First-principles data

Crystal  Case  Method  Remark  Result
solute Si at the Σ9 (111)/(-1-15) asymmetric grain boundary ([1-10] tilt axis) in fcc copper  one solute atom per 1.00 nm²  PBEsol  only its sign in r2SCAN was checked against measurements  solute-induced change in the work of separation per solute atom in the Rice-Wang model, solute staying where cleavage leaves it (negative = embrittling) -0.08 eV
W at the coincidence interface of Rh(111) with two sheets of graphene  one solute atom per 0.81 nm², matched at 13:16 surface cells, rotated by 13.9°, graphene strained by -1.6% and -1.6%  RPBE+D4  the same calculation in r2SCAN missed its lab check; an idealized interface, with no sites tried inside the graphene; its dispersion energy is unsure; its electronic state is unsure  Rice-Wang change in cleavage work per impurity atom (negative when embrittling), impurity left on the Rh side of the cleaved interface 0.07 eV
Ar at the bcc Mo Σ3(110) twist grain boundary  one solute atom per 0.84 nm²  PBEsol  only its sign in r2SCAN was checked against measurements  solute-induced change in the work of separation per solute atom in the Rice-Wang model, solute staying where cleavage leaves it (negative = embrittling) -5.81 eV
Mn substituting for Si at the coincidence interface of tetragonal MoSi2(110) with Si-terminated 3C-SiC(111)  one solute atom per 0.71 nm², matched at 4:9 surface cells, rotated by 0.1°, SiC strained by -2% and -2.3%  RPBE  the same calculation in r2SCAN missed its lab check; an idealized interface, with no sites tried inside the SiC; includes a transfer of charge that parted faces wouldn't have  Δ(2γ_int) per solute atom in the Rice-Wang model, solute on the SiC fracture surface (negative = embrittling) 0.49 eV
interfacial Nb in the Rh(111)/Si3N4(0001) coincidence interface (beta polymorph of Si3N4)  one solute atom per 1.56 nm², matched at 25:3 surface cells, rotated by 30°, Si3N4 strained by 2% and 2%  PBEsol  the same calculation in r2SCAN missed its lab check; an idealized interface, with no sites tried inside the Si3N4; the fracture surfaces are metastable  Rice-Wang change in cleavage work per impurity atom (negative when embrittling), impurity left on the Rh side of the cleaved interface 0.10 eV
Ge segregated at the Σ9 (114)[1-10] symmetric tilt grain boundary in fcc Rh  one solute atom per 1.23 nm²  RPBE  only its sign in r2SCAN was checked against measurements; the fracture surfaces are metastable  Rice-Wang embrittlement energy per solute atom, signed negative for embrittlers and positive for cohesion enhancers, solute at its lowest-energy site on either fracture surface -0.96 eV
As substituting for Si at the coincidence interface of Si-terminated NiSi2(111) with O-terminated α-quartz SiO2(0001)  one solute atom per 0.88 nm², matched at 7:4 surface cells, rotated by 19.1°, SiO2 strained by 2.4% and 2.4%  RPBE  the same calculation in r2SCAN missed its lab check; an idealized interface, with no sites tried inside the SiO2; the partner has distorted; the conductor would break within itself first; the bare oxygen-rich face may have a lower form  Δ(2γ_int) per solute atom in the Rice-Wang model, solute on the NiSi2 fracture surface (negative = embrittling) -0.72 eV